Computed values

DFT-PBEsol run on Ga2PBi (I-42d) finished: calculated bandgap energy = 0.0 eV
r2SCAN+rVV10 run on Fe5Ir (P4/mmm), (101)-oriented surface, 8.0 Å film finished: calculated bandgap energy = 0.0 eV
DFT (r2SCAN) run on Cs2Pb2IBr5 (Cm) finished: calculated bandgap energy = 3.0 eV
hybrid DFT (HSE06) run on CaMgIn (Pnma), (001)-oriented surface, 8.7 Å film finished: calculated bandgap energy = 0.0 eV
PBEsol+U run on SrCaCr2O8 (I-4m2) finished: calculated bandgap energy = 2.6 eV
hybrid DFT (HSE06) run on Ag2HgGeSe3Te (Cm), (010)-oriented surface, 12.6 Å film finished: calculated bandgap energy = 1.4 eV
DFT (LDA) run on HgGa2Se2 (C2/m), (010) surface, 3.7 Å film finished: calculated bandgap energy = 1.2 eV
HISS run on Ti2Pt2S6TeSe (P1) finished: calculated bandgap energy = 0.9 eV